1. Nb (space group Im-3m), Pd hopping between interstitial positions: RPBE on r2SCAN geometries (remark: not checked against measurements) solution energy at the highest saddle (against bulk Pd) 2.68 eV